DFT results

Task: estimate the HSE06 result for interstitial Si near the interface of HfO2/SiO2 on Si(001) (1.7 Å into the amorphous SiO2 from interface 2, the first interface of SiO2 with HfO2, bonded to 2 O at charge +2, bonded to 3 O + 1 Si at charge 0) (remark: one site in one model; one charge is only metastable; includes a wider rearrangement of the stack; not converged with the cell's size; this method missed its lab check).
Answer: E(+2/+1) − E$_{V}$, with E$_{V}$ of Si 1.22 eV, energy from the +2/+1 defect level up to the conduction band minimum of silicon -0.09 eV, E$_{t}$ − E$_{v}$ (+2/+1), a-SiO$_{2}$ 4.85 eV, energy from the +2/+1 transition level up to the amorphous SiO$_{2}$ CBM 2.63 eV, E$_{t}$ − E$_{v}$ (+2/+1), a-HfO$_{2}$ 4.42 eV and energy from the +2/+1 transition level up to the amorphous HfO$_{2}$ CBM 1.14 eV

Task: estimate the HISS result for interstitial H near the interface of nitrided SiO2 on Si(110) (host a-SiO$_{2}$, depth from interface 2: 5.1 Å, bonded neighbors: 1 O at q = +1, 1 Si at q = -1) (remark: one site in one model; its depth differs with its charge; the same calculation in HSE06 missed its lab check).
Answer: E(+1/-1) − E$_{V}$, with E$_{V}$ of Si 1.01 eV

Task: estimate the HISS result for a Si dangling bond (backed by three Si, a centre of the Pb family) with added O near the interface of Si4O5N2 on Si(001) (0.9 Å into the Si from interface 1) (remark: one site in one model; a lower structure may be missing; the passivant also bonds to other atoms; its rebonding leaves an atom further out short of a bond; the same calculation in HSE06 missed its lab check).
Answer: E(+1/0) − E$_{V}$, with E$_{V}$ of Si 0.33 eV and E(0/-1) − E$_{V}$, with E$_{V}$ of Si 1.37 eV